DFT results

[vdW-DF3-opt2] ordered Hf0.5Ti0.5Se1.75Te0.25, sheet: work function φ = 5.41 eV
[r2SCAN] Bi3La, (100) film, about 9 Å thick ({110} on the underlying tetragonal axes), with Sb for the outermost Bi: work function φ = 3.68 eV
[HSE12s+SOC] HfTaB4 (space group P6/mmm), (11-20) surface, 4.7 Å film: work function φ = 4.79 eV
[PBEsol] Al4Rh5Zr, (101) film, about 9 Å thick (on the ordered crystal's own axes), with In for the outermost Al: work function φ = 4.02 eV
[SG4] Sn3Cu2, (0001) film, about 8 Å thick, with Ni for the outermost Cu: work function φ = 3.93 eV
[HSE03] Ag5ScY4(1 1 0) (space group P4/mmm, tetragonal), 5.0 Å film: work function φ = 3.24 eV
[HSE06] ZrAuGa, (110) film, about 13 Å thick, with In for the outermost Ga (remark: doubtful: this k-mesh is coarse for a metal): work function φ = 4.02 eV
[TM] MnCoS2 (space group P-4m2), sheet, 1 layer: work function φ = 4.89 eV
[r2SCAN] Ti3NbC2N2 (space group R3m), (11-20) surface, 6.1 Å film: work function φ = 3.56 eV
[PBEsol] Mo6V(10-11) (space group R-3m, rhombohedral), 3.7 Å film: work function φ = 4.14 eV
[HISS] Pd2Sc2Ca(1 0 0) (space group P4/mbm, tetragonal), 11.7 Å film: work function φ = 3.60 eV
[r2SCAN] Sc2SbSe(11-20) (space group R-3m, rhombohedral), 9.9 Å film: work function φ = 3.58 eV
[OFR2] Ru3Cr(11-20) (space group P-6m2, hexagonal), 8.0 Å film: work function φ = 4.35 eV
[HSE06] WNbB(1 0 0) (space group Cmcm, orthorhombic), 9.7 Å film: work function φ = 4.15 eV
[PBEsol] Al3Ni2CoZr3, (10-10) film, about 12 Å thick (on the ordered crystal's own axes): work function φ = 3.79 eV
[BEEF-vdW] Ag3Mg(0001) (space group P6_3/mmc, hexagonal), 7.1 Å film: work function φ = 4.38 eV
[PBEsol+SOC] B2 NpTe(1 1 0), 10.4 Å film: work function φ = 3.32 eV
[vdW-DF-cx] Au4PtSc5(1 1 0) (space group P4/mmm, tetragonal), 9.4 Å film: work function φ = 3.03 eV
[HSE06] Sc3SeS2 (space group Immm), (100) surface, 7.4 Å film: work function φ = 3.02 eV
[AM05] CuRhTi(1 1 0) (space group I4mm, tetragonal), 11.1 Å film: work function φ = 4.11 eV
[HISS] Y3AgZn2 (space group P4/mmm), (101) surface, 10.1 Å film: work function φ = 3.36 eV
[HSE03] Hf2Nb2CN2 (space group Imm2), (100) surface, 4.4 Å film: work function φ = 3.16 eV
[HSE06] Al3CoNb2, (10-10) film, about 13 Å thick (on the ordered crystal's own axes), with Ti for the outermost Al: work function φ = 3.73 eV
[PBEsol] La2NiGaSi2 (space group Imm2), (010) surface, 8.4 Å film: work function φ = 3.29 eV
[BEEF-vdW] TaSn2SSe5 (space group Cm), sheet, 2 layers (remark: doubtful): work function φ = 5.51 eV
[r2SCAN] WMo9 (space group P4/mmm), (110) surface, 8.9 Å film: work function φ = 4.63 eV
[optB88-vdW] Mg3Y2Au4 (space group P-3m1), (0001) surface, 9.5 Å film: work function φ = 3.28 eV
[r2SCAN] Pt3RhV2(1 1 0) (space group Pmm2, orthorhombic), 6.6 Å film: work function φ = 5.15 eV
[r2SCAN+rVV10] ScNi2Sb (space group P63/mmc), (10-10) surface, 7.2 Å film: work function φ = 3.70 eV
[HSE06] Pd2Te3(11-20) (space group R-3m, rhombohedral), 4.0 Å film: work function φ = 5.16 eV
[HSE06] Co2La6N(0 1 0) (space group C2/m, monoclinic), 5.7 Å film: work function φ = 2.46 eV
[LDA] NbTa2Sc3C6, (010) film, about 14 Å thick ({11-20} on the underlying hexagonal axes), with Y for the outermost Sc: work function φ = 3.20 eV